## intermetallic Ir2Sn3 (space group C2/c, no. 15), (1 1 0) facet, thickness t = 10.3 Å
HSE12 results
computed band gap Eg: 0.0 eV

## wolframite NiWO4, W-site Sb, 1 out of 4
DFT (PBEsol) results
remark: not the ground state
total spin magnetic moment of the cell: 7 μB
maximum site-projected spin moment: 1.493 μB

## Ca3Pd9B2Ge (space group P-3, no. 147), Ca-site Cd (12-fold site), 1 out of 9
SOGGA results
remark: doubtful: it includes the strain energy of another functional's geometry
substitution energy E_sub: 0.9 eV

## KP (space group P212121), (100) surface, 12.0 Å film
SCAN results
ionisation energy: 2.5 eV

## 15R-ZnS (space group R3m, no. 160), Zn-site Bi (site 4 of 5), 1 out of 15
DFT (r2SCAN) results
substitution energy E_sub: 3.4 eV

## Zn2GeTe4 (space group I-42m, no. 121), (1 0 1) facet, thickness t = 10.6 Å
WC results
remark: doubtful: it includes the strain energy of another functional's geometry
γ_surf: 0.3 J/m²

## intermetallic Au6CuAl2 (space group Fmmm, no. 69), (0 0 1) facet, thickness t = 18.6 Å
vdW-DF3-opt1 results
remark: doubtful: it includes the strain energy of another functional's geometry
γ_surf: 1.2 J/m²

## TlPS3 (space group Immm, no. 71), neutral missing S atom (2-fold site), 40-atom supercell
HISS results
computed largest Eg near the Fermi energy: 3.200 eV
computed ε(lowest unoccupied) − ε(highest occupied): 3.200 eV